First-principles data

formula	case	functional	remark	adsorption energy difference from the bare surface (positive if weaker) [eV]
COOH(ads) on Ir(211) with an initial EtCp coverage of 1.6 per nm²	A = 1.82 nm²	rev-vdW-DF2	this method missed its lab check on clean surfaces; the clean surface's cell may differ in width	0.01
HI adsorbed on Ru(0001) precovered with 1.3 dmbd per nm²	1.59 nm² cell, dmbd: 2,3-dimethylbutadiene	rev-vdW-DF2	this method missed its lab check on clean surfaces; an adsorbed state may be short-lived; the clean surface's cell may differ in width	0.05
Mo(CH₂CHCHCH₂)₃(ads) on CH₂CHCHCH₂-precovered Mo(110) with a CH₂CHCHCH₂ areal density of 1.7 × 10^14 cm⁻²	A = 1.75 nm²	r²SCAN+rVV10//rev-vdW-DF2	the same calculation in rev-vdW-DF2 missed its lab check on clean surfaces; an adsorbed state may be short-lived	3.00
H₂/Si-terminated Mo₃Si(110) with an Cl precoverage of 8.9 nm⁻²	A = 1.35 nm²	r²SCAN+rVV10//rev-vdW-DF2	the same calculation in rev-vdW-DF2 missed its lab check on clean surfaces; it binds differently on the clean surface	0.40
HCO(ads) on PF₃-precovered Rh(111) with a PF₃ areal density of 3.0 × 10^14 cm⁻²	A = 1.01 nm²	RPBE//rev-vdW-DF2	the same calculation in rev-vdW-DF2 missed its lab check on clean surfaces; an adsorbed state may be short-lived	0.09